## hafnium impurity at the CSL Σ5 (210)[001] symmetric tilt boundary in fcc rhodium, substituting on the most compressed Rh site, one solute atom per 0.81 nm²
r²SCAN results
remark: this method missed its lab check
solute segregation energy, referenced to a substitutional site in bulk Rh (negative values favour segregation): -0.16 eV